DFT results

Formula & System & Functional & Remark & Result \\
\hline
bare Pd(111) & N atom (in C6H18N3Ti; bonded to 2 C and Ti, and to Pd of the surface; one of 2 alike) of the adsorbed product of the step Ti(NMe2)4 → Ti(NMe2)3* + NMe2*, coverage 0.95 per nm² & PBEsol ΔSCF on r2SCAN+rVV10 geometries & not checked against measurements; the product may have lower forms & N 1s binding energy shift with respect to N bound to 2 C and one Ti in gas-phase TDMAT (work function of the adsorbate-free surface added) 0.64 eV \\
Ru(0001), with a full layer of H in fcc hollows & N atom (in C11H24HfN3, which has no bond to the surface; bonded to 2 C and Hf; one of 2 alike) of reacted HfCp(NMe2)3 (turned into C11H24HfN3 (with H from the slab, with no bond to the surface)), coverage 0.99 per nm² & RPBE ΔSCF on r2SCAN+rVV10 geometries & not checked against measurements; other products may be lower; the hole is probably overscreened in this small cell; a charge-transfer final state, so the main line may lie higher & core-level N 1s binding-energy shift (relative to N bonded to 2 C and Hf in gaseous HfCp(NMe2)3, a mean over 3 such atoms, after adding the adsorbate-free surface's work function) 1.22 eV \\
amorphous InGaZnO4 with 6.9 OH per nm² & N atom (in C4H13N2OSn; bonded to 2 C and Sn, and to Ga of the surface) of the adsorbed product of the step O-Sn(NMe2)3* + H2O → O-Sn(NMe2)2(OH)* + HNMe2 (earlier: Sn(NMe2)4 binds at O-H and loses NMe2 as HNMe2), coverage 0.86 per nm² & HSE06 ΔSCF on r2SCAN+rVV10 geometries & not checked against measurements; one small patch, and a learned potential made the glass; the surface is metastable, as it has a lower form; the product may have lower forms & XPS chemical shift of N 1s relative to nitrogen bonded to 2 C and Sn in gaseous tetrakis(dimethylamino)tin -0.04 eV \\
clean GaN(101̄0) surface & N atom (in NH2; bonded to 2 H, and to 2 Ga of the surface) of the adsorbed product of the step NH3 → NH2* + H* (NH3 dissociates at a bond to H), adsorption density 1.01 nm⁻² & HSE06 ΔSCF on r2SCAN+rVV10 geometries & not checked against measurements; the product may have lower forms & N 1s binding energy shift relative to N bonded to 3 H in gas-phase NH₃ -1.90 eV \\